Computed values

| compound | system | theory | remark | ΔZPE of reaction (separated reactants → product) [eV] |
|---|---|---|---|---|
| Si(111) terminated with one H per outermost Si atom | etch step (*Si)2SiCl2 + Cl(g) → (*Si)SiCl3 + *Si• (Cl• breaking the Si-Si back bond; once the site has reacted with 1 HCl), surface unit cell of 1.15 nm² | r2SCAN+rVV10 | the path was followed in a higher electronic state; without the halogen atom's spin-orbit coupling | 0.02 |